{"formula": "NbSi₂", "sg": "P6₂22, #180", "case": "interstitial carbon, in equilibrium with CH₄ and H₂ at 1 bar each, compound phases excluded", "xc": "RPBE on rescaled r2SCAN geometries", "remark": "not checked against measurements", "log₁₀ solubility of C (C/host atomic ratio) at 100 °C": -46.7, "log₁₀ solubility of C (C/host atomic ratio) at 400 °C": -23.7, "log₁₀ solubility of C (C/host atomic ratio) at 800 °C": -12.7}